Bi2HgO4 in C2/m, monoclinic by r²SCAN+rVV10 => theoretical density 9.88 g/cm3, energy above the convex hull of competing phases 12 meV atom⁻¹, cohesive energy E_c 3.54 eV atom⁻¹
BiTiSbO6 in P312, trigonal by r²SCAN => theoretical density 6.70 g/cm3, energy above the convex hull of competing phases 27 meV atom⁻¹, cohesive energy E_c 5.04 eV atom⁻¹
CsZnSbTe3 in Cmcm by r²SCAN+rVV10 => theoretical density 5.53 g/cm3, energy above the convex hull of competing phases -12 meV atom⁻¹, cohesive energy E_c 2.75 eV atom⁻¹, DOS at the Fermi level 0.03 per eV per atom
Sm3TaO7 in Ama2 by r²SCAN => theoretical density 7.98 g/cm3, energy above the convex hull of competing phases -26 meV atom⁻¹
NaYS2 in Fd-3m, cubic by r²SCAN => theoretical density 3.24 g/cm3, cohesive energy E_c 4.92 eV atom⁻¹
ZrTi3As2 in P4/mmm by r²SCAN => theoretical density 6.31 g/cm3, energy above the convex hull of competing phases 20 meV atom⁻¹, cohesive energy E_c 5.25 eV atom⁻¹, DOS at the Fermi level 0.50 per eV per atom
Cd(N3)2 in R-3m, rhombohedral by r²SCAN => theoretical density 3.32 g/cm3, energy above the convex hull of competing phases 601 meV atom⁻¹, cohesive energy E_c 3.67 eV atom⁻¹; vs experiment: Cd(N3)2 (orthorhombic, Pbca): density 3.24 g/cm³ (298 K)
ThRhIn in P-62m by GGA-PBEsol => theoretical density 11.36 g/cm3, DOS at the Fermi level 0.74 per eV per atom
Li3BeTeCl3 in R3m by r²SCAN+rVV10 => theoretical density 2.73 g/cm3, energy above the convex hull of competing phases 153 meV atom⁻¹, cohesive energy E_c 3.46 eV atom⁻¹
PbNi3O6 in R3, rhombohedral by r²SCAN+U => theoretical density 7.67 g/cm3, energy above the convex hull of competing phases 64 meV atom⁻¹
AuAsTe in Pca21 by r²SCAN+D4 => theoretical density 8.45 g/cm3, energy above the convex hull of competing phases 28 meV atom⁻¹
AgScS2 in R-3m by r²SCAN+rVV10 => theoretical density 4.70 g/cm3, energy above the convex hull of competing phases 27 meV atom⁻¹, cohesive energy E_c 4.80 eV atom⁻¹